DFT results

1. MgAs2O6 [P63/mcm]: r2SCAN shifted to the HSE06 gap lowest photon energy with direct absorption coefficient α_dir ≥ 1 μm⁻¹ 5.56 eV, calculated offset of the absorption onset above the band gap 0.42 eV, lowest photon energy with direct absorption coefficient α_dir ≥ 10 μm⁻¹ 6.28 eV, direct-transition absorption coefficient α(589 nm) 0.00 per μm, photovoltaic efficiency limit of a 0.5 μm film from direct optical transitions 0.0 %